First-principles data

Within scattering in proportion to the density of states in r2SCAN with spin-orbit coupling, the titanium molybdenum carbide Ti<sub>4</sub>MoC<sub>5</sub> in P6<sub>3</sub>/mmc (temperature: 300, doping: 20) is found to have a thermopower at 300 K for electron doping of 10²⁰ cm⁻³ in the DOS scattering model of 11 μV K⁻¹ and a Seebeck coefficient at 300 K and a hole concentration of 10²⁰ cm⁻³ (scattering rate proportional to the DOS) of 35 μV K⁻¹.
Within scattering in proportion to the density of states in r2SCAN with spin-orbit coupling, the copper cadmium gallium telluride CuCd<sub>2</sub>GaTe<sub>4</sub> in I-42m (temperature: 300, doping: 20) is found to have a thermopower at 300 K for electron doping of 10²⁰ cm⁻³ in the DOS scattering model of 13 μV K⁻¹ and a Seebeck coefficient at 300 K and a hole concentration of 10²⁰ cm⁻³ (scattering rate proportional to the DOS) of 69 μV K⁻¹.
InSb<sub>3</sub>Te<sub>6</sub> in R-3m (temperature: 300, doping: 20) was studied in scattering in proportion to the density of states in r2SCAN with spin-orbit coupling, where its thermopower at 300 K for electron doping of 10²⁰ cm⁻³ in the DOS scattering model equals 2 μV K⁻¹ and its Seebeck coefficient at 300 K and a hole concentration of 10²⁰ cm⁻³ (scattering rate proportional to the DOS) equals 16 μV K⁻¹.
Within scattering in proportion to the density of states in r2SCAN with spin-orbit coupling, the thorium osmium boride ThOs<sub>4</sub>B<sub>4</sub> in P4<sub>2</sub>/n (temperature: 300, doping: 20) is found to have a thermopower at 300 K for electron doping of 10²⁰ cm⁻³ in the DOS scattering model of 53 μV K⁻¹ and a Seebeck coefficient at 300 K and a hole concentration of 10²⁰ cm⁻³ (scattering rate proportional to the DOS) of 20 μV K⁻¹.
the strontium gallium arsenide SrGa<sub>2</sub>As<sub>2</sub> in P6<sub>3</sub>/mmc (temperature: 300, doping: 20) was studied in scattering in proportion to the density of states in r2SCAN with spin-orbit coupling, where its thermopower at 300 K for electron doping of 10²⁰ cm⁻³ in the DOS scattering model equals 93 μV K⁻¹ and its Seebeck coefficient at 300 K and a hole concentration of 10²⁰ cm⁻³ (scattering rate proportional to the DOS) equals 10 μV K⁻¹.
Within scattering in proportion to the density of states in r2SCAN with spin-orbit coupling, the strontium gallium arsenide Sr<sub>3</sub>Ga<sub>2</sub>As<sub>4</sub> in C2/c (temperature: 300, doping: 20) is found to have a thermopower at 300 K for electron doping of 10²⁰ cm⁻³ in the DOS scattering model of -27 μV K⁻¹ and a Seebeck coefficient at 300 K and a hole concentration of 10²⁰ cm⁻³ (scattering rate proportional to the DOS) of 18 μV K⁻¹.
the scandium indium telluride ScInTe<sub>3</sub> in Cmc2<sub>1</sub> (temperature: 300, doping: 20) was studied in scattering in proportion to the density of states in r2SCAN with spin-orbit coupling, where its thermopower at 300 K for electron doping of 10²⁰ cm⁻³ in the DOS scattering model equals -141 μV K⁻¹ and its Seebeck coefficient at 300 K and a hole concentration of 10²⁰ cm⁻³ (scattering rate proportional to the DOS) equals 23 μV K⁻¹.
YCu3S3 in R-3 (temperature: 300, doping: 20) was studied in scattering in proportion to the density of states in r2SCAN with spin-orbit coupling, where its thermopower at 300 K for electron doping of 10²⁰ cm⁻³ in the DOS scattering model equals -148 μV K⁻¹ and its Seebeck coefficient at 300 K and a hole concentration of 10²⁰ cm⁻³ (scattering rate proportional to the DOS) equals 90 μV K⁻¹.
Within scattering in proportion to the density of states in r2SCAN with spin-orbit coupling, sulvanite-type copper vanadium telluride in P-43m (temperature: 300, doping: 20) is found to have a thermopower at 300 K for electron doping of 10²⁰ cm⁻³ in the DOS scattering model of -256 μV K⁻¹ and a Seebeck coefficient at 300 K and a hole concentration of 10²⁰ cm⁻³ (scattering rate proportional to the DOS) of 61 μV K⁻¹.